Within DD-r2SCAN, interstitial W in alpha-Al2O3 (space group R-3c) (net spin 0 μB at charge +6 and 1 μB at charge +5, in a metastable form at charge +5) (remark: the same atoms are lower as another defect; one charge is never the lowest (negative U); an unsure charge correction; such values missed their lab check) is found to have a full width at half maximum of the emission band at 0 K for electron capture at charge +6 of 0.78 eV. Ga on Zr's site next to interstitial F in monoclinic ZrO2 (space group P21/c) (in its lowest form at each charge) was studied in HSE06 (remark: not checked against measurements), where its change in defect formation energy at -1.5% volumetric strain under hydrostatic deformation, charge state -2, Fermi level at the VBM equals -36 meV, its change in defect formation energy at +1.5% volumetric strain under hydrostatic deformation, charge state -2, Fermi level at the VBM equals 63 meV, its formation energy at -2% (001) biaxial strain relative to the unstrained crystal, charge state -2, Fermi level at the valence band maximum equals -33 meV, its formation energy at +2% (001) biaxial strain relative to the unstrained crystal, charge state -2, Fermi level at the valence band maximum equals 122 meV, its ΔEf (q = -2, EF = E_VBM) at -1% strain under uniaxial stress along [100] equals -56 meV and its ΔEf (q = -2, EF = E_VBM) at +1% strain under uniaxial stress along [100] equals 67 meV. interstitially incorporated Ge close to where the HfO2/SiO2 stack meets a strained Si0.75Ge0.25(001) layer pseudomorphic to Si (7.0 Å into the Si0.75Ge0.25 from interface 4, the lower (001) face of Si0.75Ge0.25 against SiO2, bonded to 2 Ge + 4 Si at charge +2, bonded to 3 Si at charge -2) was studied in HSE06 (remark: one site in one model; a metastable level; this method missed its lab check; includes rebonding), where its vertical charge transition level above the Si0.75Ge0.25 VBM (charge +1 → 0) equals 0.34 eV, its structural relaxation energy after vertical charging, q = +1 to q = 0 equals 0.26 eV and its mass-weighted distortion ΔQ (+1/0) equals 3.2 amu^½ Å. Within LC-ωPBE-D3(BJ)/SMD//B3LYP-D4 with no outer waters, the aqueous equilibrium [Sb(OH)6]⁻ + C6H6O2 ⇌ [Sb(C6H4O2)(OH)4]⁻ + 2 H2O (ligand, in any protonation state: catecholate) (remark: not checked against measurements, and ωB97M-V/SMD's mean absolute error on binding constants is 9.3 log units) is found to have a log Keq at 25 °C of 7.3. Within RPBE on r2SCAN geometries, one impact of a neutral 25 eV Kr atom on amorphous SiO2 slab bearing 1.4 free OH groups per square nanometer (at normal incidence, lateral offsets 0.34 Å from O (0.6 Å down from the top) and 1.46 Å from Si (1.2 Å down from the top), surface at 0 K, at F_max on the projectile) (remark: not checked against measurements; one trajectory, not a mean; a learned potential made the glass) is found to have a potential energy relative to the slab at rest and the projectile at infinity of 6.48 eV. A surface Co atom (bonded to 9 Co, and to W of the adsorbate; 0.1 Å below the adsorbate-free surface's top heavy atom) beside the adsorbed product of the step WCl5 → WCl4* + Cl* on adsorbate-free Co(0001) (surface coverage 1.19 nm⁻²) was studied in PBEsol ΔSCF on r2SCAN+rVV10 geometries (remark: its lab check passed, but had no case like this; the program warned about the relaxation's electronic state; its calibration, in a metal, may not carry over; the product may have lower forms; about the mean of a spin-split line), where its BE(Co 2p3/2) relative to the Fermi edge with single-line experimental calibration equals 778.65 eV. N-doped 2H-MoTe2 (P63/mmc) with 1% of Te sites substituted (2.6×10²⁰ cm⁻³) (bulk layered structure, periodically repeated neutral impurities, r2SCAN+rVV10 lattice of the pure host, spin-orbit coupling not included) was studied in r2SCAN on r2SCAN+rVV10 geometries (remark: not checked against measurements; its carriers are neither clearly free nor bound; the valence band edge is ill-defined), where its doping-induced shift of the lowest level of the split valence band edge (minority spin) equals -0.119 eV, its share of the valence-band-edge spectral weight in its lowest-energy split component (minority spin) equals 54 %, its energy shift on doping of the second-lowest component of the split valence band maximum in the minority-spin channel equals 0.266 eV and its 2nd-lowest Ev sublevel spectral weight (minority spin) equals 38 %. An O atom (bonded to 3 In and 1 Ga; 3.37 Å from the defect) at an O vacancy with one H 2.3 Å away (charge -1; as H on metal; the missing O was bonded to 1 In, 1 Ga and 1 Zn; the metals nearest to the vacant site are Ga at 1.6 Å, In at 1.8 Å, Zn at 2.6 Å, Zn at 2.9 Å and Ga at 3.4 Å) in amorphous indium gallium zinc oxide with an atomic ratio of In:Ga:Zn = 2:1:1 was studied in HSE06 on r2SCAN geometries (remark: such values missed their lab check; a learned potential made the glass; metals trap two of the electrons, and in HSE06 such forms are almost never as stable as charge +1), where its ¹⁷O quadrupolar coupling constant C_Q equals -2.49 MHz. Within HSE06 ΔSCF, a Si atom (bonded to 3 N at 1.70 to 1.71 Å and 1 Sb at 2.62 Å; bonded to the added Sb; 4.7 Å into the amorphous Si3N4 from the other interface) at a Si dangling bond (backed by three N) with Sb in place of the Si (charge -2; 6.5 Å into the amorphous Si3N4 from the interface) in a stack of SiO2 with an underlying Si3N4 layer (remark: atoms' shifts narrowly missed their lab check; one small model of the interface; the defect has rebonded away from its first site; the frozen core made Si's shifts 12% too large in test molecules) is found to have a Si 2p binding energy shift relative to the average inside the defect-free amorphous Si3N4 of -2.44 eV. Within r2SCAN, Be on Si's site next to Sc on Si's site in 4H-SiC (space group P63mc) (4H polytype, charge -1, on the Si site with 4 C at 1.88 to 1.89 Å, atom: Sc with 5 C at 2.10 to 2.91 Å, part of the defect) (remark: HSE06 may give another structure) is found to have a ground-state q_Bader(Sc) of 1.72 e. Within rev-vdW-DF2, CH3CH2OH adsorbed on Rh(111) already carrying 9.9 F adatoms per square nanometre (cell cross-section 1.01 nm^2) is found to have a net atoms-in-molecules (AIM) charge of the adsorbate of 0.27 e, a change in surface work function after adsorption of -0.96 eV and a top harmonic vibrational frequency of the adsorbed species of 3049 cm^-1. Within r2SCAN, ZnO (space group P63mc) (wurtzite structure, in compression along [0001], other stresses relaxed) is found to have a change in volume when compressed to 10% strain of -3.3 % and a change in volume when compressed to 12% strain of -3.9 %. Within LAK ΔSCF on r2SCAN geometries, a Ga atom (with a share of the trapped electrons; neighbours O at 1.82, 1.88 and 1.97 Å; nearest metal Ga at 2.44 Å; 1.87 Å from the defect) at an O vacancy (charge 0; the missing O was bonded to 2 Ga and 1 Zn; nearest metals Ga at 1.6 Å, Ga at 1.9 Å, Zn at 2.6 Å, Ga at 3.0 Å and Ga at 3.1 Å) in amorphous In-Ga-Zn oxide (In:Ga:Zn = 1:2:1) (remark: not checked against measurements; a learned potential made the glass) is found to have a Ga 2p binding energy relative to the average for gallium in the defect-free film of -0.27 eV. Within r2SCAN, a Ge dangling bond (backed by three Ge) with added NH2 near the interface of Al2O3 on Ge(001) (0.5 Å into the Ge from interface 2, the lower (001) face of Ge against Al2O3) (remark: one site in one model; its depth differs with its charge; this method missed its lab check) is found to have a N-H bond length, charge state 0 of 1.018 Å, a N-H stretch harmonic vibrational frequency in the 0 charge state of 3487 cm^-1, an anharmonic ν̃(N–H) stretch, charge state 0 of 3343 cm^-1, a harmonic vibrational frequency of the N-D stretch, charge 0 of 2548 cm^-1 and an anharmonically corrected N-D stretch wavenumber for charge state 0 of 2471 cm^-1. A Ga atom (neighbours O at 1.80, 1.83 and 1.85 Å; H at 1.70 Å; nearest metal Ga at 3.03 Å; 1.7 Å from the defect) at an O vacancy holding one H (charge +1; as H on metal; the missing O was bonded to 1 In and 3 Ga; nearest metals Ga at 1.9 Å, Ga at 1.9 Å, Ga at 2.4 Å, In at 2.7 Å and Ga at 3.2 Å) in amorphous indium gallium oxide with an atomic In:Ga ratio of 1:2 was studied in LAK ΔSCF on r2SCAN geometries (remark: not checked against measurements; a learned potential made the glass; without the cell's charged background, about 0.2 eV higher per unit of positive charge), where its Ga 2p binding energy relative to the average for gallium in the defect-free film equals -0.04 eV. Intact adsorbed AlMe3 on amorphous Si3N4 terminated with 4.3 F and 4.3 NH per nm² (surface coverage 0.86 nm⁻²) was studied in r2SCAN on r2SCAN+rVV10 geometries (remark: one small patch, and a learned potential made the glass; the surface is metastable, as it has a lower form), where its change in the vacuum energy level from the adsorbate-free to the adsorbate-covered surface equals 0.95 eV.